Calculated properties

| Crystal | Space group | System | Functional | Remark | Electron effective mass [mₑ] |
|---|---|---|---|---|---|
| Rb2InBiBrCl5 | P1, No. 1 | - | DFT (PBEsol) | - | 0.43 |
| CuHg2AlS4 | I-4 | - | DFT-LDA | doubtful: the gap is so narrow that the bands may be inverted | 0.06 |
| Rb2PdBr4Cl2 | I4/mmm, No. 139 | - | DFT (PBEsol) | - | 0.47 |
| Cu2CdSiS2Te2 | Fmm2 | - | DFT (PBEsol) | - | 0.14 |
| CsNa2H3 (cesium sodium hydride) | Immm, No. 71 | - | hybrid DFT (HSE06) | doubtful | 0.50 |
| ordered Sr0.5Ca0.5UO4 | P2/m, No. 10 | - | DFT-LDA | doubtful | 4.08 |
| Ga2SiSe | I-42d, No. 122 | - | DFT (PBEsol) | doubtful | 0.07 |
| MgPbSSe | P-6m2, No. 187 | - | SCAN | doubtful | 0.70 |
| Rb2CaZn2SeS3 | Cm | - | DFT (PBEsol) | - | 0.26 |
| Sr2CdPAs | Cmc2_1, No. 36 | - | DFT (r2SCAN) | - | 0.16 |
| BaZnTiSe4 (barium zinc titanium selenide) | P4/nbm, No. 125 | - | GLLB-SC | - | 3.37 |
| ordered BeIn2Si0.5Ge0.5N4 | Amm2, No. 38 | - | r²SCAN+D3(BJ) | - | 0.19 |
| HfSnPtS6 (hafnium tin platinum sulfide) | P312, No. 149 | - | r²SCAN+rVV10+SOC | - | 0.93 |
| Na3Tl2Br5 (sodium thallium bromide) | C2/m, No. 12 | - | r²SCAN+SOC | - | 1.12 |
| ordered CsCuCdSe0.5S1.5 | Cm, No. 8 | - | DFT (r2SCAN) | - | 0.36 |
| CoFCl | P2_1/m, No. 11 | free-standing 2D crystal, 1 layer | DFT (r2SCAN) | - | 7.06 |
| HfTeHI | R3m, No. 160 | free-standing 2D crystal, 1 layer | TASK | - | 1.53 |
| Ca2PbBr6 | P-31m | - | DFT-LDA | - | 0.64 |
| PbZnTe2 | P3m1 | sheet, 2 layers | TASK | - | 0.14 |
| BSeS | P-1, No. 2 | - | r²SCAN+D3(BJ) | doubtful | 2.44 |
| W2SnS4Se2 | Cm, No. 8 | - | r²SCAN+D3(BJ) | doubtful | 0.59 |
| ThTlAuS3 | Cmcm | - | DFT (PBEsol) | - | 0.53 |
| BiSbSeTe2 | R-3m, No. 166 | free-standing 2D crystal, 2 layers | HISS+SOC | - | 0.15 |
| In2AlPSb2 | Pm, No. 6 | - | DFT (r2SCAN) | doubtful: the gap is so narrow that the bands may be inverted | 0.05 |
| BeHg3TeS3 | R3m, No. 160 | - | DFT (PBEsol) | - | 0.07 |
| RbKAgAs (rubidium potassium silver arsenide) | P2_1/m, No. 11 | - | DFT (PBEsol) | - | 0.29 |
| ordered Ba1.5Sr0.5CuSi2O7 | Cm, No. 8 | - | DFT (r2SCAN) | doubtful | 2.06 |
| ordered CdSi0.75Ge0.25PAs | P1, No. 1 | - | DFT (r2SCAN) | - | 0.13 |
| Ag2CdP2S6 | C2/c, No. 15 | free-standing 2D crystal, 2 layers | rVV10 | - | 0.19 |
| GeBiTe3 | P-31m, No. 162 | free-standing 2D crystal, 3 layers | r²SCAN+D3(BJ)-ATM | doubtful | 0.11 |
| KH2NiPO5 | Pmn2_1, No. 31 | - | DFT (PBEsol) | doubtful | 7.33 |
| Sr2CaV2O8 | Cm | - | DFT-LDA | doubtful | 1.89 |